Calculations on the LaYO₃ (100)/Zn₂SnO₄ (010) [spinel (110)] interface with r2SCAN+rVV10 yield a work per unit area to separate the interface into two free surfaces of 2.10 J/m^2, a shortest distance across the interface of 2.00 angstrom and an interface dipole potential of -1.41 eV.

Calculations on the Au (001)/caesium chloride-type RuSi (110) interface with r2SCAN+rVV10 yield a reversible work per unit area to separate the interface into two free surfaces of 2.63 J/m^2, a W_adh (upper limit 2 × metal surface energy) of 2.63 J/m^2 and a metal–substrate distance of 2.14 angstrom.

With r2SCAN+rVV10, we obtain for the Pt (111)/rhombohedral trifluoride-type AlF₃ (01−12) interface (remark: this method failed a lab check: a work of adhesion's change between two substrates) a reversible work per unit area to separate the interface into two free surfaces of 0.35 J/m^2, a W_adh (upper limit 2 × metal surface energy) of 0.35 J/m^2 and a Young–Dupré contact angle of 147 °.

With r2SCAN+rVV10, we obtain for the TiAl (101)/CoO-terminated delafossite-type PtCoO₂ (01−11) interface (remark: this method failed its lab check) a reversible work per unit area to separate the interface into two free surfaces of 3.64 J/m^2, a W_adh (upper limit 2 × metal surface energy) of 3.64 J/m^2 and a Young–Dupré contact angle of 39 °.

With r2SCAN+rVV10, we obtain for Pnma MoO3(100) on P-3m1 Ac2O3(0001) a work per unit area to separate the interface into two free surfaces of 0.40 J/m^2, a shortest distance across the interface of 2.73 angstrom and an interface dipole potential of 0.92 eV.

With r2SCAN+rVV10, we obtain for the TiN (100)/LaH₂ (111) interface a work per unit area to separate the interface into two free surfaces of 1.14 J/m^2, a shortest distance across the interface of 1.95 angstrom and a contact potential Vc of 0.27 eV.

With r2SCAN+rVV10, we obtain for the V₅Si₃ (110)/Nb₄O₅ (100) interface a work per unit area to separate the interface into two free surfaces of 4.01 J/m^2, a shortest distance across the interface of 1.97 angstrom and a contact potential Vc of 0.68 eV.

Calculations on Pmmn Ag3Sn(001) on P42/mnm MgSb2O6(100) with r2SCAN+rVV10 (remark: this method failed a lab check: work of separation) yield a work per unit area to separate the interface into two free surfaces of 1.20 J/m^2.

With r2SCAN+rVV10, we obtain for the K₂Te (111)/Ca₂Si (100) interface a work per unit area to separate the interface into two free surfaces of 0.60 J/m^2, a shortest distance across the interface of 3.17 angstrom and an interface dipole potential of -1.06 eV.

With r2SCAN+rVV10, we obtain for I4/mmm TiAl3(101) on P-6m2 InSe(0001) (remark: this method failed a lab check: work of separation) a work per unit area to separate the interface into two free surfaces of 1.19 J/m^2.

Calculations on the cubic PbTiO₃ (100)/orthorhombic SrZrO₃ (010) interface with r2SCAN+rVV10 yield a work per unit area to separate the interface into two free surfaces of 3.04 J/m^2, a shortest distance across the interface of 1.91 angstrom and an interface dipole potential of 2.11 eV.

With r2SCAN+rVV10, we obtain for the Sr (111)/Al-terminated 211 MAX-type Ti₂AlC (0001) interface a reversible work per unit area to separate the interface into two free surfaces of 1.49 J/m^2, a W_adh (upper limit 2 × metal surface energy) of 0.86 J/m^2, a Young–Dupré contact angle of 0 ° and a metal–substrate distance of 2.63 angstrom.